Calculated properties

With SevenNet-0 (machine-learned potential), we obtain for a manganese dopant on a ruthenium site in RuZnSn₄ (space group No. 140) (on 1 of 4 sublattice sites) a substitution energy of 0.82 eV. With rVV10, we obtain for CdI2-type CaI₂ (space group No. 164) a hole mass (harmonic mean over directions) of 0.614 m_e.